First-principles data

Within HSE06 hybrid DFT, the thulium yttrium oxide Tm3YO6 (Ia-3, No. 206) (remark: 4f moments left out) is found to have a magnetic moment of 0.0 μB/atom.

Within r2SCAN meta-GGA, the titanium rhenium carbide Ti2ReC3 (P63/mmc, No. 194) is found to have a magnetic moment of 0.0 μB/atom.

Within r2SCAN meta-GGA, MgSc(CN2)N (R3m, No. 160) is found to have a magnetic moment of 0.0 μB/atom.

NiPd3O8 (C2/m) was studied in r2SCAN meta-GGA (remark: the magnetic order is undecided), where its magnetic moment equals 0.0 μB/atom.

TaOI3 (C2/m, No. 12) was studied in r2SCAN+rVV10, where its magnetic moment equals 0.0 μB/atom.

the barium lead titanium oxide BaPbTi2O6 (P3m1, No. 156) was studied in r2SCAN meta-GGA, where its magnetic moment equals 0.0 μB/atom.

Within r2SCAN+U, Mg3VO4 (R-3m) is found to have a magnetic moment of 0.0 μB/atom.

Within DFT (PBEsol), monoclinic MoO2 (P21/c) is found to have a magnetic moment of 0.0 μB/atom.